{"compound": "trigonal Ag₂TlGaO₄", "space_group": "P3̄m1", "method": "MS-B86bl", "ΔH_f [eV atom⁻¹]": -0.64}
{"compound": "tetragonal CsRbCd₂P₂", "space_group": "P4mm", "method": "DFT (PBEsol)", "ΔH_f [eV atom⁻¹]": -0.35}
{"compound": "Ti4O", "space_group": "Pm-3m", "method": "HSE06 hybrid DFT", "remark": "doubtful: it includes the strain energy of another functional's geometry", "ΔH_f [eV atom⁻¹]": -1.14}
{"compound": "PdPtAgGa", "space_group": "I4/mmm", "method": "AM05", "remark": "doubtful: it includes the strain energy of another functional's geometry", "ΔH_f [eV atom⁻¹]": -0.43}
{"compound": "tetragonal Ta₃Pd₂Zn", "space_group": "P4mm", "method": "r2SCAN meta-GGA", "ΔH_f [eV atom⁻¹]": -0.25}
{"compound": "tetragonal AgRhCo₄Al₆", "space_group": "I4/mmm", "method": "HSE06 hybrid DFT", "ΔH_f [eV atom⁻¹]": -0.49}
{"compound": "InGa2AlSb4", "space_group": "C2/m", "method": "r²SCAN+SOC", "remark": "doubtful: it includes the strain energy of another functional's geometry", "ΔH_f [eV atom⁻¹]": 0.06}
{"compound": "Fe3Ni3Zn2C2", "space_group": "Fmmm", "method": "HSE06 hybrid DFT", "ΔH_f [eV atom⁻¹]": 0.03}
{"compound": "tetragonal YZrSb", "space_group": "P4/nmm", "method": "optB88-vdW", "ΔH_f [eV atom⁻¹]": -0.82}
{"compound": "trigonal GePb₂", "space_group": "P3m1", "method": "r²SCAN+SOC", "ΔH_f [eV atom⁻¹]": 0.23}
{"compound": "orthorhombic Pb₂SbAsO₄I₂", "space_group": "Amm2", "method": "rSCAN", "ΔH_f [eV atom⁻¹]": -1.24}
{"compound": "SnS", "space_group": "P3m1", "method": "HSE06 hybrid DFT", "remark": "doubtful: it includes the strain energy of another functional's geometry", "ΔH_f [eV atom⁻¹]": -0.32, "lab value": "SnS (Pnma): formation enthalpy = -105 kJ/mol"}